r2SCAN shifted to the HSE06 gap gives Rb3LiCd2H8 (P-3m1) a photon energy hν at the 1 per micron onset of direct absorption of 5.12 eV, a calculated E_onset − E_g of 0.42 eV, a photon energy hν at the 10 per micron onset of direct absorption of 5.39 eV, a direct optical absorption coefficient α at λ = 589 nm of 0.00 per μm and a limiting efficiency of a 0.5-micrometre-thick solar cell based on the direct absorption spectrum of 0.0 %.

r2SCAN+U+rVV10 gives YFe2Br8 (Cm) a m_e* (DOS) of 12 m_0, a CB effective density of states at 300 K of 1.1e+21 cm⁻³, an energy of the next same-spin conduction band above the lowest conduction band of 0.00 eV, a m_h* of 24 m_0, a valence-band density-of-states effective mass of 9.9 m_0 and a valence band effective density of states N_v at 300 K of 7.8e+20 cm⁻³.